Simulation summary

Task: estimate the ωB97M-V//r²SCAN+rVV10 with a CCSD(T) cluster correction result for the etch step (*Si)GeF3 + HF(g) → *SiH + GeF4(g) (HF breaking the last Ge-Si back bond; once the site has reacted with 2 F2; Ge in place of the reacting Si atom) on Si(100)-(2×1), with one F on each dimer atom (1.18 nm² cell) (remark: r2SCAN+rVV10 missed its lab check on barriers).
Answer: Ea from the adsorbed state 2.46 eV, energy of the transition state relative to the isolated reactants 2.12 eV, reverse barrier from the adsorbed products 2.56 eV and overall activation energy with desorption included, taken as the largest climb from any state to a later one 2.46 eV